First-principles data

When gaseous CoF2(NH2) (name: amidodifluorocobalt) is calculated with ωB97M-V//ωB97X-D3(BJ) (remark: not checked against measurements; a structure keeps a stray imaginary mode; not a one-electron transition, so may not be a spectrum's first strong band), the negative-ion vertical detachment energy is 3.41 eV. When gaseous CoMe(CO)3 (name: tricarbonyl(methyl)cobalt) is calculated with r2SCAN-D4//ωB97X-D3(BJ) (remark: not checked against measurements), the negative-ion vertical detachment energy is 2.55 eV.